Computed values

monoclinic Cd$_{6}$ZnSTe$_{6}$ [No. 8], (100) plane strained biaxially by +0.5% by PBEsol => electron effective mass m* 0.06 m_0
Ba2TiSnO6 [Amm2], +0.8% uniaxial strain along [001] by PBEsol => electron effective mass m* 0.43 m_0